DFT results

r2SCAN+rVV10 gives a rutile TiO2 supercell (8 formula units) containing 1 oxygen vacancy and 2 Al substituting for Ti (lowest arrangement found, (101) film clamped to the lattice of RuO2, space group P1) (remark: not checked against measurements) a share of O in the valence band edge of 0.98, a share of Ti in the conduction band edge of 0.89 and a share of O in the conduction band edge of 0.09.